DFT results

- CsTiCl3 (cesium titanium trichloride) [C2/m, monoclinic]: r2SCAN+U+rVV10 convex hull distance ΔE_hull 0.0 meV/atom, ρ 3.43 g/cm³
- LiCdBO3 (lithium cadmium borate) [P-6, hexagonal]: r2SCAN meta-GGA centroid of the Li-projected phonon DOS 432 cm^-1, centroid of the Cd-projected phonon DOS 125 cm^-1, centroid of the B-projected phonon DOS 890 cm^-1, centroid of the O-projected phonon DOS 478 cm^-1